According to DFT-r2SCAN, bismuth-doped silicon (Fd-3m) with a substitutional dopant concentration of 3.9×10²⁰ cm⁻³ (0.781 at.%) (periodically repeated neutral dopants, lattice constants fixed at the undoped r2SCAN values, no SOC) (remark: the same calculation in HSE06 missed its lab check) has an EF − EV of 0.904 eV, an optical (conductivity) effective mass of electrons of 0.340 m_e and an unscreened plasma energy ħω_p of 1.25 eV.
According to HSE06 on r2SCAN geometries, InGaZnO4 (R3m) with W on 11.1% of the Zn sites (1.4×10²¹ cm⁻³) (crystal with Ga and Zn in separate layers, periodic array of neutral dopants, at the undoped r2SCAN lattice, site symmetry m, no spin-orbit coupling) (remark: this method missed its lab check) has an EF − EV of 4.809 eV, a blue shift of the absorption edge of 1.819 eV, an optical (conductivity) effective mass of electrons of 0.597 m_e and an unscreened plasma energy ħω_p of 2.51 eV.
At the TASK on r2SCAN geometries level, the 4H polytype of SiC (P6₃mc) with arsenic substituted for 6.25% of its silicon atoms (3.0×10²¹ dopants per cm³) (ordered neutral k-site dopants, 4 C neighbors, undoped-host lattice (r2SCAN), site sym. 3m, w/o SOC) (remark: the same calculation in HSE06 missed its lab check; another form is close in energy, and other methods may prefer it; the band is ill-defined at some k-points; the Fermi level is uncertain) shows an EF − EV of 3.287 eV.
At the LAK on r2SCAN geometries level, heavily doped InGaZnO4 (R3m) in which 3.1×10²¹ niobium atoms per cm³ replace 25% of the gallium atoms (crystal with separate Ga and Zn layers, neutral dopants in a periodic supercell, undoped r2SCAN lattice parameters, Cs site symmetry, without SOC) (remark: the same calculation in HSE06 missed its lab check; another form is close in energy, and other methods may prefer it; the band is ill-defined, so it's taken as rigid; dopant states pin the Fermi level, so the carrier count is an estimate) shows an EF − EV of 3.874 eV and a blue shift of the absorption edge of 1.892 eV.